DFT-PBEsol gives intermetallic Ca$_{3}$MgLa$_{2}$Pt$_{4}$ in C222 an average volume per atom of 23.7 Å^3/atom. r²SCAN+D3(BJ) gives Li2HfBr6 in P-31m a formation enthalpy of -1.89 eV per atom.